Compound  Case  Functional  Remark  Segregation energy from the same defect in bulk Si (negative if bound) [eV]
diffusion of the Ge interstitial or interstitialcy along the Σ7 (321)[-111] symmetric tilt grain boundary in diamond-cubic Si  in the 0 charge state  HSE06  not checked against measurements  -2.69